crystal & case & method & remark & result \\
\hline
Cl-terminated Si(001)-2×1 (except at the reaction site) & reaction AlCl3(g) → AlCl2* + Cl* (dissociative adsorption) at the two atoms of one dimer (bare Si and bare Si), 2.36 nm² cell & transition-state theory on r2SCAN+rVV10 & this method missed its lab check on barriers & log10 of the rate constant of crossing the barrier in s⁻¹ (from the adsorbed state, 400 °C) 11.7; log10 of the rate constant of crossing the barrier in s⁻¹ (from the adsorbed state, 600 °C) 11.9; log10 of the rate constant of crossing the barrier in s⁻¹ (from the adsorbed state, 800 °C) 12.0; log10 of the rate constant of crossing the barrier in s⁻¹ (from the adsorbed state, 1000 °C) 12.1 \\
Si(001)-(2×1):H surface, apart from the reacting sites & reaction CH3* + H* → CH4(g) (recombinative desorption) at facing atoms of two dimer rows (Ge-CH3 and Ge-H), 2.36 nm² cell & transition-state theory on HSE06-D3(BJ)//r2SCAN+rVV10 with a ωB97M-V cluster correction & r2SCAN+rVV10 missed its lab check on barriers; a state with two lone dangling bonds may have a lower, spin-polarized form & log10 of the rate constant of crossing the barrier in s⁻¹ (from the start of the path, 400 °C) -8.8; log10 of the rate constant of crossing the barrier in s⁻¹ (from the start of the path, 600 °C) -3.8; log10 of the rate constant of crossing the barrier in s⁻¹ (from the start of the path, 800 °C) -0.6; log10 of the rate constant of crossing the barrier in s⁻¹ (from the start of the path, 1000 °C) 1.6 \\
α-cristobalite SiO2(101) with 4.9 Q3 silanols (single Si-OH) per nm² & reaction O-H* + Ru(EtCp)(dmpd) → O-Ru(dmpd)* + EtCpH (first ligand exchange; dmpd = 2,4-dimethylpentadienyl), 1.63 nm² cell & transition-state theory on rev-vdW-DF2//r2SCAN+rVV10 & r2SCAN+rVV10 missed its lab check on barriers; the products lie above the transition state & log10 of the rate constant of crossing the barrier in s⁻¹ (from the adsorbed state, 100 °C) -8.9; log10 of the rate constant of crossing the barrier in s⁻¹ (from the adsorbed state, 200 °C) -4.3; log10 of the rate constant of crossing the barrier in s⁻¹ (from the adsorbed state, 300 °C) -1.4; log10 of the rate constant of crossing the barrier in s⁻¹ (from the adsorbed state, 400 °C) 0.7 \\